Within HSE06+rVV10 on r2SCAN+rVV10 geometries, single Sc atom on freestanding pristine monolayer PtSe2 in the 1T phase (remark: not checked against measurements; may not be converged; a trap on the path costs more to leave) is found to have a barrier to cross the sheet from its landing position of 0.40 eV.

the aqueous oxidation of the Si-C bond of Si(OSiH3)3-CH3 (a cluster model of a low-k organosilicate) by H2O2 with F⁻ (microsolvated by 3 additional waters, 1 M etchant with its components preassociated, oxidation via a stepwise route) was studied in ωB97M-V/SMD//B3LYP-D4 (remark: this method missed its lab check), where its ΔE‡_elec(gas) contribution to ΔG‡ (25 °C) equals 31.8 kJ/mol, its ΔΔG‡_solv (continuum model, 25 °C) equals 65.0 kJ/mol, its ZPE part of the Gibbs barrier (25 °C) equals 1.0 kJ/mol, its ΔH_therm contribution to ΔG‡(25 °C) equals -2.4 kJ/mol and its entropic contribution (−TΔS‡) to the Gibbs free energy of activation at 25 °C equals 62.4 kJ/mol.

Within r²SCAN, InGaZnO4 (R3m) with Sn on 6.25% of the Ga sites (7.7×10²⁰ cm⁻³) (crystal with Ga and Zn in separate layers, periodic array of neutral dopants, at the undoped r2SCAN lattice, no spin-orbit coupling) (remark: not checked against measurements) is found to have an E_F relative to the CB edge (undoped host, rigid bands, equal number of added electrons) of 1.000 eV and a Fermi-level DOS of the undoped crystal in the rigid-band approximation (RBA) at the same electron density n of 1.5e+21 per eV per cm³.

Tetrakis(dimethylamido)hafnium adsorbed on a full inhibitor layer of acetic acid (bound by AcOH + OH* → C2H3O2* + H2O; 5.6 per nm²) on OH-covered Cu2O(100) (5.6 bridging OH per nm²), a model for native Cu oxide (simulation cell cross-section 1.43 nm²) was studied in optB88-vdW//r2SCAN+rVV10 (remark: not checked against measurements), where its adsorption energy for molecular (undissociated) adsorption, negative if favorable equals -0.62 eV.

interstitial O in a heterostructure of amorphous Al2O3 between TaN(001) electrodes (d = 1.9 Å from the electrode's outermost plane, interface 1, 8.0×10¹³ cm^-2) was studied in GGA-PBEsol (remark: one site in one model; not checked against measurements), where its defect formation energy at the electrode Fermi level, referenced to O2 molecules equals -5.11 eV.

The reaction aniline → NHPh* + H* (by N-H scission, opening one of the surface's Si-O bonds) on amorphous SiO2 with 4.1 F per nm² (1.45 nm² cell) was studied in HSE06-D3(BJ)//r2SCAN+rVV10 (remark: r2SCAN+rVV10 missed its lab check on barriers; one patch of a glass that a learned potential made; the slab has a lower form), where its activation barrier relative to the adsorbed state equals 1.38 eV and its transition-state energy referenced to the reactants at infinite separation equals 0.60 eV.

Within PBE0-D3(BJ), the gas-phase reaction Ir(thd)(CO)2 + H2 → IrH(CO)2 + Hthd (thd: 2,2,6,6-tetramethyl-3,5-heptanedionato) (remark: not checked against measurements) is found to have a molar enthalpy of reaction, Δ_rH_m, at 298 K of 176.1 kJ/mol and an entropy of reaction at 298 K and 1 bar of 94 J/(mol K).

Within r2SCAN-D4//ωB97X-D3(BJ), the gas-phase dissociative electron attachment e⁻ + AlCl(OMe) → AlCl + OCH3⁻ (remark: not checked against measurements) is found to have a 0 K thermochemical threshold energy of 1.54 eV.

Within r2SCAN ΔSCF, a Ga atom (with a share of the trapped electrons; neighbours O at 1.91 and 1.98 Å; nearest metal Zn at 2.57 Å; 2.39 Å from the defect) at an O vacancy holding one H (charge -1; as H on metal; the missing O was bonded to 3 In and 1 Ga; nearest metals In at 2.1 Å, In at 2.3 Å, Ga at 2.4 Å, In at 2.6 Å and Ga at 3.7 Å) in glassy InGaZnO4 (remark: not checked against measurements; a learned potential made the glass; metals trap two of the electrons, and in HSE06 such forms are almost never as stable as charge +1; without the cell's charged background, about 0.2 eV higher per unit of positive charge) is found to have a Ga 2p core-level binding energy shift relative to the Ga average in the defect-free film of -0.05 eV.

HfO2 in the polar orthorhombic Pca2_1 structure with Mo replacing 12.5% of the cations and 6.25% of the cation sites left empty for charge compensation (relaxed lattice parameters and positions (zero stress), one Hf26Mo4O64 SQS, no configurational averaging) was studied in r2SCAN+rVV10 (remark: not checked against measurements), where its mean high-frequency relative permittivity equals 4.99.

Within RPBE//r2SCAN+rVV10, the reaction 2 P (top layer) → P2(g) + a dimer vacancy (desorption of a group V dimer) at the two atoms of one dimer (bare P and bare P) on 2×1-reconstructed clean Si(001) (periodic surface cell, 2.36 nm²) (remark: not checked against measurements; a spin crossing wasn't calculated; its electronic state is in doubt; no saddle was found) is found to have an activation energy barrier (E_a) of 4.10 eV.

Within r2SCAN+rVV10, the F interstitial in hexagonal BN is found to have a fluorine Bader net charge at a total defect charge of -1 of -0.87 e.

the aqueous cleavage of the Si-O bond of SiF3-OAs(OH)2 (a cluster model of arsenic-doped oxide) by water (associative pathway in pure water, 3 extra explicit H2O) was studied in LC-ωPBE-D3(BJ)/SMD//B3LYP-D4 (remark: this method missed its lab check; in ωB97M-V/SMD it lies below a neighboring minimum, so is no barrier from that side), where its relative free energy of the second transition structure (H transfer) at 25 °C, with the sum of the isolated reactants set to zero equals 8.0 kJ/mol and its ΔG(separated reactants → H-transfer TS3) at 25 °C equals 13.8 kJ/mol.

CO(ads) → C(ads) + O(ads) over Si-terminated TaSi2 (10-12) was studied in RPBE//rev-vdW-DF2 (remark: not checked against measurements; the surface itself rearranges), where its reaction energy at infinite separation of the adsorbed species equals -0.44 eV.

Ti-alloyed polar Pca2₁ HfO2 with Ti on 12.5% of cation sites ((001) film, +2% biaxial strain, Hf28Ti4O64 SQS cell, single domain, axis 1 = long axis, axis 3 ∥ P (fluorite reference)) was studied in DFT-LDA (remark: not checked against measurements), where its piezoelectric modulus d33,f of a laterally clamped film along the surface normal equals -8.31 pm/V.

the aqueous cleavage of the Ge-Ge bond of GeH2(GeH3)-GeH3 (a cluster model of germanium) by HO2⁻ (keeping its O-O bond) (adduct-free direct pathway, 1 M etchant, 3 added explicit waters) was studied in ωB97M-V/SMD//B3LYP-D4 (remark: this method missed its lab check; the change with temperature is unreliable; ωB97M-V's barriers for Ge and SiGe are far above those from measured etch rates), where its Gibbs energy of activation at 80 °C taken as the largest increase from the reactants or any preceding minimum equals 114.9 kJ/mol and its log10 of the reaction rate per bond in 1/s from the Eyring equation at 80 °C with 1 M etchant equals -4.1.

Within binary-encounter-Bethe (BEB) theory on Hartree-Fock orbitals with an ωB97M-V threshold, gaseous MoFCl3 (name: trichlorofluoromolybdenum) (remark: not checked against measurements; Hartree-Fock's electronic state may differ from DFT's) is found to have a 10 eV total electron ionisation (EI) cross-section of 0.0822 Å², a 12 eV total electron ionisation (EI) cross-section of 0.343 Å², a 15 eV total electron ionisation (EI) cross-section of 1.21 Å², a 20 eV total electron ionisation (EI) cross-section of 4.25 Å², a 30 eV total electron ionisation (EI) cross-section of 8.65 Å² and a 50 eV total electron ionisation (EI) cross-section of 12.4 Å².

Interstitial H at the Si core of the basal 90° Shockley partial in SiC (space group P63mc) (4H polytype, Burgers vector 1/3⟨1-100⟩, line along ⟨11-20⟩, glide plane (0001), core structure: glide set, with the double-period reconstruction, one defect per 12.3 Å of line) was studied in r²SCAN (remark: this method missed its lab check in Si), where its binding energy to the dislocation in charge state +1 (positive = attractive) equals 1.49 eV, its binding energy to the dislocation in charge state 0 (positive = attractive) equals 1.50 eV and its binding energy to the dislocation in charge state -1 (positive = attractive) equals 0.74 eV.

Within PBEsol (partly with r2SCAN force constants) + T-matrix and Boltzmann transport, a Ce atom occupying an Al lattice site in α-Al2O3 (defect charge +1, conc. 1E20 cm-3, w/o free-carrier scattering, directional avg.) (remark: the same calculation in r2SCAN missed its lab check on dopants that give free carriers; the defect's scattering is probably a little low; may not be converged in the phonon mesh) is found to have a lattice thermal conductivity at room temperature with defect scattering from force-constant changes only of 28.3 W/m·K.

Within r2SCAN + a Boltzmann size-effect model, B19 MoPt (single-crystalline, (101) top surface, I ∥ [010], specularity parameter p = 0 at all surfaces) (remark: not checked against measurements; its bulk resistivity comes from a calculation that missed its lab check) is found to have a resistivity at 295 K for a film thickness of 5 nm of 17.6 μΩ-cm, a resistivity at 295 K for a film thickness of 10 nm of 15.7 μΩ-cm and a resistivity at 295 K for a film thickness of 20 nm of 14.6 μΩ-cm.

Within r2SCAN+rVV10//rev-vdW-DF2, H2* → 2 H* on O-precovered Ru(0001) (11.8 O/nm²) (cell cross-section 1.02 nm^2) (remark: not checked against measurements; a stray imaginary mode, so a lower structure may lie near) is found to have a reaction energy at infinite separation of the adsorbed species of -0.42 eV.

Within PBE0-D3(BJ)//ωB97X-D3(BJ), the gas-phase dissociative ionization e⁻ + Ge(CH2tBu)Cl3 → GeCl3⁺ + CH2tBu + 2 e⁻ (remark: not checked against measurements) is found to have a 0 K thermochemical threshold energy of 11.69 eV.

the binding of neutral C2H4O2 to [Zr(C2H3O2)(OH)3(H2O)2] in water yielding [Zr(C2H3O2)2(OH)2(H2O)] and 2 H2O (ligand, in any protonation state: acetate) was studied in r2SCAN-D4/SMD//B3LYP-D4 with no outer waters (remark: not checked against measurements, and ωB97M-V/SMD's mean absolute error on binding constants is 8.1 log units), where its log10 equilibrium constant (25 °C) equals 3.4.

Within r2SCAN+rVV10, the reaction Si-F + HF → Si-F + HF of one molecule with one Si-F bond in FSG (SiOF) with 7 at.% F (modeled as Si36F8O68) (one typical 1.59 Å Si–F bond, bonded neighbours: 1 F and 3 O for the target Si, 1 Si for the outgoing F) (remark: the glass is a bond-switching model; an exchange, so it measures only a rearrangement of the glass) is found to have a ZPE correction to the reaction energy (relative to the free gas and the empty glass, by-product removed to the gas phase) of 0.00 eV.